clean (100) surface of TiN, ZrCl4 adsorbed on a full inhibitor layer of aniline (bound by aniline → C6H6N* + ½ H2; 4.5 per nm²), less one molecule per cell,, 1.78 nm² supercell, gas pressure 10 Pa | transition-state theory on r2SCAN+rVV10 (remark: not checked against measurements; its electronic state is in doubt; with estimated vibrations) | common logarithm of the fraction of sites occupied by the intact molecule at equilibrium at 250 °C, disregarding reactions: -0.2
a-HfO<sub>2</sub> (6.7 OH/nm²), reaction O-H* + Hf(NMe2)4 → O-Hf(NMe2)3* + HNMe2 (Hf(NMe2)4 = tetrakis(dimethylamido)hafnium) at a full inhibitor layer of 1-octanethiol (bound by OctSH + OH* → C8H17S* + H2O; 4.2 per nm²), less one molecule per cell,, 1.19 nm² supercell | HSE06-D3(BJ)//r2SCAN+rVV10 (remark: not checked against measurements; an unconfirmed saddle; one patch of a glass that a learned potential made) | apparent barrier (transition state vs. separated reactants): 1.08 eV | activation energy from the adsorbed state: 1.85 eV | ΔE<sub>TS</sub>, inhibited minus uninhibited surface, each at its best site: 3.14 eV
bare ruthenium(0001), reaction [C4H9S]* + TiI4 → I* + [C4H9S]TiI3 at a full inhibitor layer of butanethiol (bound by BuSH → C4H9S* + ½ H2; 5.7 per nm²), less one molecule per cell,, 1.57 nm² supercell, gas pressure 10 Pa | transition-state theory on optB88-vdW//r2SCAN+rVV10 (remark: not checked against measurements; from a constrained structure, not a true saddle; the adsorbed precursor is ionized, so this holds only at about one per cell; the products lie above the transition state; the top may be a constrained point on the way into the layer; with estimated vibrations) | Arrhenius activation energy of the surface reaction starting from the adsorbed state at 400 °C: 1.10 eV | log k (base 10, k in s⁻¹) for the surface reaction from the adsorbed state at 400 °C: 4.5
bare tungsten(110), reaction Hf(MeCp)2Me2 → C14H19Hf* + H* (by C-H scission; Hf(MeCp)2Me2 = dimethylbis(methylcyclopentadienyl)hafnium) at a full inhibitor layer of butanethiol (bound by BuSH → C4H9S* + ½ H2; 6.1 per nm²), less one molecule per cell,, 1.48 nm² supercell, gas pressure 10 Pa | transition-state theory on rev-vdW-DF2//r2SCAN+rVV10 (remark: not checked against measurements; a product has no bond to the surface, and might desorb; assumes that the H is carried off; the reference layer relaxed to a lower form; with estimated vibrations) | log10 of the net turnover frequency in s⁻¹ at 150 °C, neglecting competing reactions: -23.2 | log10 of the net turnover frequency in s⁻¹ at 250 °C, neglecting competing reactions: -19.4 | log10 of the net turnover frequency in s⁻¹ at 350 °C, neglecting competing reactions: -16.8